Calculated properties

crystal; space group; system; lab value; functional; remark; result
PbSn3Se4; Cmmm; -; -; r2SCAN; -; volume 27.8 Å³ per atom
Zn2Au3Sr; P6/mmm; Zn-site Sn, 1 in every 12 substituted; -; WC; -; D(E) averaged from about 0.4 eV below to about 0.4 eV above EF 0.390 states/eV per atom
PtBi2; Pnnm; (010) surface, 10.2 Å film; -; r2SCAN; -; "avg. NN distance rNN 2.726 Å; geometric slab thickness excluding atomic radii 8.630 Å; minimum interatomic distance 2.693 Å"
SrHfO3; R-3c; neutral Sr-on-Hf antisite, 40-atom cell; undoped SrHfO3 (cubic perovskite, Pm-3m): band gap = 6.1 eV; HSE06; -; "computed widest band gap in the vicinity of the Fermi level 4.619 eV; computed E_gap (HOMO-LUMO) 0.000 eV; net spin magnetisation per cell 2 μ_B; largest local magnetic moment (spin contribution) 0.255 μ_B"
ordered Zr0.875Ti0.125N; P4/mmm; neutral interstitial H atom, simulation box of 32 atoms; -; OFR2; -; D(E) averaged from about 0.4 eV below to about 0.4 eV above EF 0.339 states/eV per atom
MnCo2CSn; P4/mmm; Co-site Pd, 1 in every 12 substituted; -; PBEsol; doubtful; "a-axis lattice constant 3.834 Å; cell parameter along the c axis 3.818 Å; average of the 2 shortest interatomic distances from the doping site 2.023 Å; lattice volume change on a per-atom basis 1.985 %"
In2Te5; P1; In-site C (site 2 of 2), 1 in every 8 substituted; -; r2SCAN+D3(BJ); -; energy of substitution 5.16 eV
(11-20) InZnSc surface; P63mc; film 6.7 angstroms in thickness; -; BEEF-vdW; -; D(E) averaged from about 0.2 eV below to about 0.2 eV above EF 0.945 states/eV per atom